DFT results

| compound | symmetry | functional | remark | result |
|---|---|---|---|---|
| orthorhombic Ta2WTiC4 (tantalum tungsten titanium carbide) | Amm2 | PET-OMat-S (machine-learned potential) | - | Hill shear modulus 132.8 GPa; VRH Young's modulus 342.6 GPa; νH 0.290; polycrystalline P-wave velocity 6.123 km/s; polycrystalline transverse sound velocity 3.330 km/s; Debye temperature (elastic) 495.5 K |
| tetragonal ScHfV2P2 (scandium hafnium vanadium phosphide) | I4mm | PET-OMAD-S (machine-learned potential) | - | Hill shear modulus 75.88 GPa; VRH Young's modulus 196.5 GPa; elastic stiffness c11 212.1 GPa; elastic stiffness c12 174.3 GPa; elastic stiffness c13 89.12 GPa; elastic stiffness c33 309.8 GPa |
| tetragonal Pt-Cu-Ag compound Pt2CuAg5 | I4/mmm | PET-OMAD-S (machine-learned potential) | - | Hill shear modulus 45.39 GPa; VRH Young's modulus 123.8 GPa; highest Γ-point phonon frequency of the simulation cell 210.1 cm-1; PtCu3–PtAg3 mixing energy (Pm-3m endmembers as reference) 39.15 meV/atom; νH 0.364; polycrystalline P-wave velocity 4.002 km/s |
| trigonal HgZn2SSe2 | P3m1 | Stillinger-Weber (force field) | - | Hill shear modulus 26.58 GPa; VRH Young's modulus 70.54 GPa; elastic stiffness c11 99.82 GPa; elastic stiffness c12 48.60 GPa; elastic stiffness c13 48.99 GPa; elastic stiffness c33 119.9 GPa |
| cubic Mn-Zn compound MnZn12 | Im-3 | SevenNet-l3i5 (machine-learned potential) | - | Hill shear modulus 8.70 GPa; VRH Young's modulus 25.04 GPa; elastic stiffness c11 72.50 GPa; elastic stiffness c12 65.72 GPa; elastic stiffness c44 16.02 GPa; νH 0.439 |
| YZr3 | Pmm2 | DFT-PBEsol | - | Hill shear modulus 40.90 GPa; VRH Young's modulus 104.7 GPa; ħω_p (directional average) 3.070 eV; ρ0λ averaged over transport directions 20.66 10⁻¹⁶ Ω m²; νH 0.280; polycrystalline P-wave velocity 4.628 km/s |
| tetragonal In2AlP2As | I-4m2 | PET-OMAD-S+D3(BJ) (machine-learned potential) | - | Hill shear modulus 30.69 GPa; VRH Young's modulus 80.58 GPa; elastic stiffness c11 121.7 GPa; elastic stiffness c12 36.96 GPa; elastic stiffness c13 58.39 GPa; elastic stiffness c33 95.56 GPa |
| tetragonal Fe2SnSi3 (iron tin silicide) | I4mm | PET-OMat-S (machine-learned potential) | - | Hill shear modulus 77.74 GPa; VRH Young's modulus 195.9 GPa; highest Γ-point phonon frequency of the simulation cell 454.4 cm-1; FeSi2–FeSn2 mixing energy (P4/mmm endmembers as reference) 106.7 meV/atom; νH 0.260; polycrystalline P-wave velocity 6.254 km/s |
| LuScGe2 | Amm2 | MACE-MPA-0 (machine-learned potential) | - | Hill shear modulus 59.11 GPa; VRH Young's modulus 144.1 GPa; νH 0.218; polycrystalline P-wave velocity 4.709 km/s; polycrystalline transverse sound velocity 2.826 km/s; Debye temperature (elastic) 340.2 K |
| rhombohedral Mg2Mn2S3Se | R3m | PET-OMat-S (machine-learned potential) | not the ground state | Hill shear modulus 17.85 GPa; VRH Young's modulus 48.30 GPa; elastic stiffness c11 85.17 GPa; elastic stiffness c12 44.43 GPa; elastic stiffness c13 36.64 GPa; elastic stiffness c33 87.09 GPa |
| trigonal Hg3Zn3S2Te4 | P3m1 | Stillinger-Weber (force field) | - | Hill shear modulus 18.65 GPa; VRH Young's modulus 50.39 GPa; elastic stiffness c11 78.35 GPa; elastic stiffness c12 44.84 GPa; elastic stiffness c13 42.51 GPa; elastic stiffness c33 92.43 GPa |
| hexagonal Sr2ZnAgP2 (strontium zinc silver phosphide) | P-6m2 | PET-OMat-S (machine-learned potential) | - | Hill shear modulus 25.93 GPa; VRH Young's modulus 66.92 GPa; elastic stiffness c11 96.83 GPa; elastic stiffness c12 48.69 GPa; elastic stiffness c13 31.99 GPa; elastic stiffness c33 70.96 GPa |